Computed values

* PtCo2CuRuAl5 (Cm): PET-OMat-S (machine-learned potential) polycrystalline transverse sound velocity 3.091 km/s, elastic Debye temperature θD 424.8 K
* La4Pd3Rh (Cm): MACE-MPA-0 (machine-learned potential) polycrystalline transverse sound velocity 1.477 km/s, elastic Debye temperature θD 168.6 K
* Ag4Hg2SiGeS2Te6 (Cm): PET-OMat-S (machine-learned potential) polycrystalline transverse sound velocity 1.375 km/s, elastic Debye temperature θD 146.1 K
* Rb2Cs2Au8As3P (C222): PET-OMAD-S (machine-learned potential) (remark: doubtful: it relaxed to a cell whose proportions differ from the given one's by over 8%) polycrystalline transverse sound velocity 0.793 km/s, elastic Debye temperature θD 84.82 K
* Pd2Au8InSn (P-1): PET-OMat-S (machine-learned potential) polycrystalline transverse sound velocity 1.083 km/s, elastic Debye temperature θD 139.4 K
* MgBeGe2P3Sb (P1): r²SCAN polycrystalline transverse sound velocity 3.313 km/s, elastic Debye temperature θD 393.6 K
* Cd4Ge4As3P5 (Cm): PET-OMAD-S (machine-learned potential) polycrystalline transverse sound velocity 1.924 km/s, elastic Debye temperature θD 224.2 K
* ScRuCo2C (P4/mmm): PBEsol polycrystalline transverse sound velocity 3.979 km/s, elastic Debye temperature θD 584.0 K
* Cs3Rb2AuBiSb (R3m): PET-OMAD-S (machine-learned potential) polycrystalline transverse sound velocity 1.123 km/s, elastic Debye temperature θD 107.2 K
* Ba4Cu3AuAs4 (Imm2): MACE-MPA-0 (machine-learned potential) polycrystalline transverse sound velocity 2.219 km/s, elastic Debye temperature θD 246.0 K
* Y2VAsO8 (I-4m2): LDA polycrystalline transverse sound velocity 3.445 km/s, elastic Debye temperature θD 493.6 K
* HfSc2Pt2Ag3 (Amm2): r²SCAN polycrystalline transverse sound velocity 2.118 km/s, elastic Debye temperature θD 265.2 K
* La3AlGa3 (Imm2): PET-MAD-S 1.6 (machine-learned potential) polycrystalline transverse sound velocity 1.873 km/s, elastic Debye temperature θD 210.3 K
* ZrMnCu4 (F-43m): r²SCAN polycrystalline transverse sound velocity 2.872 km/s, elastic Debye temperature θD 397.7 K
* BeZnTeS (Cm): r²SCAN polycrystalline transverse sound velocity 2.866 km/s, elastic Debye temperature θD 344.3 K
* Ga3Al2P4Sb (Imm2): PBEsol polycrystalline transverse sound velocity 3.365 km/s, elastic Debye temperature θD 398.8 K
* TaNb3Co2Si4 (C2): r²SCAN polycrystalline transverse sound velocity 4.147 km/s, elastic Debye temperature θD 568.6 K
* YLuSc2InN5 (C2): MACE-MPA-0 (machine-learned potential) polycrystalline transverse sound velocity 4.284 km/s, elastic Debye temperature θD 603.4 K
* BeZn4Se3Te2 (Imm2): PBEsol polycrystalline transverse sound velocity 2.321 km/s, elastic Debye temperature θD 269.9 K
* CsMnVCl6 (P312): PBEsol polycrystalline transverse sound velocity 1.676 km/s, elastic Debye temperature θD 180.5 K
* YAl2InN4 (P2/m): PBEsol polycrystalline transverse sound velocity 4.537 km/s, elastic Debye temperature θD 677.8 K
* Ti8V3CrIr4 (Pm-3m): MACE-MPA-0 (machine-learned potential) polycrystalline transverse sound velocity 2.986 km/s, elastic Debye temperature θD 406.4 K
* CoAg3Ti3Al (C222): MACE-MPA-0 (machine-learned potential) (remark: doubtful: it relaxed to a cell whose proportions differ from the given one's by over 8%) polycrystalline transverse sound velocity 2.226 km/s, elastic Debye temperature θD 296.4 K
* Cu3AgGe2S6 (P1): PET-OMAD-S (machine-learned potential) polycrystalline transverse sound velocity 2.354 km/s, elastic Debye temperature θD 296.6 K
* Rh6CrReAs8 (Cm): PET-OMat-S (machine-learned potential) polycrystalline transverse sound velocity 2.473 km/s, elastic Debye temperature θD 328.0 K
* Sc4ZrTaCo6 (I4/mmm): MACE-MPA-0 (machine-learned potential) polycrystalline transverse sound velocity 2.858 km/s, elastic Debye temperature θD 383.0 K
* VCo2Ge (I4/mmm): r²SCAN polycrystalline transverse sound velocity 3.251 km/s, elastic Debye temperature θD 477.1 K
* MnFe2Co2 (P-1): MEAM (force field) polycrystalline transverse sound velocity 2.837 km/s, elastic Debye temperature θD 419.5 K
* Cs2InBr3Cl2 (Cm): PET-OMat-S+D3(BJ) (machine-learned potential) polycrystalline transverse sound velocity 0.998 km/s, elastic Debye temperature θD 98.25 K
* MgZn2NiO4 (Cmmm): MACE-MPA-0 (machine-learned potential) polycrystalline transverse sound velocity 3.815 km/s, elastic Debye temperature θD 589.5 K
* PdNi5Te3Se5 (Cm): MACE-MPA-0 (machine-learned potential) polycrystalline transverse sound velocity 1.861 km/s, elastic Debye temperature θD 230.4 K
* Zr2TiPdNi3P4 (Pm): SevenNet-l3i5 (machine-learned potential) polycrystalline transverse sound velocity 3.076 km/s, elastic Debye temperature θD 417.6 K